Crystal & Case & Functional & Remark & ΔETS (vs. separated reactants) [eV] & Activation barrier relative to the adsorbed state [eV] & ΔETS = ETS(with inhibitor) − ETS(without inhibitor), best site on each surface [eV] & ΔE, separated reactants → adsorbed products [eV] & Reaction energy from the separated reactants to the separated products [eV] \\
\hline
a-HfO₂ slab with 6.7 surface OH per nm² & reaction O-H* + ZnEt2 → O-ZnEt* + C2H6 (ZnEt2 = diethylzinc) at a full inhibitor layer of aniline (bound by aniline + OH* → C6H6N* + H2O; 4.2 per nm²), 1.19 nm² periodic slab model & HSE06-D3(BJ)//r²SCAN+rVV10 & not checked against measurements; one patch of a glass that a learned potential made & 0.83 & 1.45 & 1.28 & -1.09 & -1.24 \\